## zircon-type holmium orthovanadate, (100) slab, 7.1 Å film
PBEsol results
magnetic moment: 0.67 μB/atom